At the GGA-PBE level, AlInI6O18 (P3, trigonal) (remark: doubtful) shows a me* of 1.86 m_e.

At the AM05 level, MgCd4HgS6 (Cm, monoclinic) shows a me* of 0.14 m_e.

According to r²SCAN, InAlO3 (R3m, rhombohedral) has a me* of 0.28 m_e.

At the PBEsol+D3(BJ) level, Al4As3P (P-43m, cubic) shows a me* of 0.29 m_e.

At the optB88-vdW level, La2ScAlO6 (R-3, rhombohedral) (remark: doubtful) shows a me* of 3.17 m_e.

According to rev-vdW-DF2, CdI2-type platinic oxide has a me* of 0.88 m_e.

According to r²SCAN, an isolated sheet of Bi2Te2Se (R-3m, rhombohedral) (1L) has a me* of 0.11 m_e.

According to rSCAN, GeSb2Se2Te2 (R3m, rhombohedral) (remark: doubtful) has a me* of 0.18 m_e.

According to SCAN, WMoSeTe3 (Imm2) has a me* of 0.63 m_e.

At the LDA level, Al3Ga3P2As3Sb (Cm, monoclinic) shows a me* of 0.17 m_e.

According to LDA, an isolated sheet of ScBi3S2Se2Te2 has a me* of 0.16 m_e.

According to GGA-PBEsol, GeSiO4 (C2221, orthorhombic) has a me* of 0.60 m_e.

According to PBE+D3, BiSb3STeSe4 (Cm, monoclinic) (remark: doubtful: the gap is so narrow that the bands may be inverted) has a me* of 0.14 m_e.

According to GGA-PBEsol, Pb3CdTe4 (R-3m) (remark: doubtful: the gap is so narrow that the bands may be inverted) has a me* of 0.13 m_e.

According to PBE+D3, AlInGa4As6 (C222, orthorhombic) has a me* of 0.02 m_e.

At the GGA-PBE level, SnHf3O8 (Immm, orthorhombic) shows a me* of 0.49 m_e.